| crystal | case | functional | remark | net growth per cycle (GPC) of Mo at 200 °C [atoms/nm²] | net growth per cycle (GPC) of Mo at 400 °C [atoms/nm²] |
|---|---|---|---|---|---|
| two-step thermal ALD of molybdenum on Mo(110) (cyclopentadienylmolybdenum tricarbonyl hydride, then CH3OH) | doses: 10 Pa for 2 s then 100 Pa for 10 s, with 5 s purges | a mean-field microkinetic model on RPBE//rev-vdW-DF2 (worse than guessing on published processes) | this model missed its lab check; the model has no sink for the precursor's carbon, so any that stays limits growth; no growth of Mo, with solid C favoured; that may be false, as this functional puts deposition too far uphill | 0.00 | 0.00 |